Computed values

With r2SCAN, we obtain for Th2IrAu in #166 a calculated density of 13.22 g/cm^3, a decomposition energy ΔEd (compound minus competing phases) of 33 meV per atom, an atomization energy per atom of 6.51 eV per atom and a total DOS at the Fermi energy of 0.69 per eV per atom. Calculations on Li6Cd3In in #11 with G₀W₀@r2SCAN yield a τe at 2 eV (G₀W₀) of 6.6 fs, an electron IMFP at 2 eV (G0W0) of 5.6 nm, an electron IMFP at 5 eV (G0W0) of 1.29 nm, a G0W0 hole lifetime at 2 eV of 4.2 fs and a hole λ_inel (2 eV, G₀W₀) of 2.3 nm. Calculations on alpha-MoSi2 (110) with r2SCAN+rVV10 yield a work function of 4.2 eV. Experiment gives MoSi2 (I4/mmm) a work function of 4.73 eV. With HSE06+D3, we obtain for Ho2S3 in Pnma a formation energy of -2.4 eV per atom.